Calculated properties

[r²SCAN on r²SCAN+rVV10 geometries] SiO₂(101) (α-cristobalite, single SiOH: 4.9 nm⁻²), adsorbed product of the step O-Mo(NtBu)2(NMe2)* → O-MoH(NtBu)2* + MeN=CH2 (earlier: Mo(NtBu)2(NMe2)2 binds at O-H and loses NMe2 as HNMe2), surface coverage 0.61 nm⁻² (remark: the product may have lower forms): adsorbate-induced VL shift vs. the surface before adsorption = -0.43 eV
[r²SCAN on r²SCAN+rVV10 geometries] amorphous HfO₂ with a surface OH density of 6.7 nm⁻², intact adsorbed TiCl4, surface coverage 0.84 nm⁻² (remark: one small patch, and a learned potential made the glass; a bond of the surface opens): adsorbate-induced VL shift vs. the surface before adsorption = 1.46 eV
[r²SCAN on r²SCAN+rVV10 geometries] bare alpha-Al₂O₃ (0001), intact adsorbed hexafluorobutadiene, surface coverage 0.73 nm⁻²: adsorbate-induced VL shift vs. the surface before adsorption = 0.85 eV
[r²SCAN on r²SCAN+rVV10 geometries] bare Si(100), with buckled dimers (p(2×2)), reacted AsH3 (split into AsH2 (on Si) and H (on Si)), coverage 0.85 per nm² (remark: other products may be lower): adsorbate-induced VL shift vs. the surface before adsorption = -0.08 eV